bond scission of adsorbed MoOBr₂ that gives MoBr₂* and O* on molybdenum (321); rev-vdW-DF2 (remark: further bonds break past the saddle); Mo-O distance in the transition state (breaking bond): 2.52 Å; magnitude of the transition state's imaginary frequency (rigid slab): 128 cm-1; net Bader charge on the adsorbate in the transition state: -1.69 e; zero-point correction to the forward barrier: -0.02 eV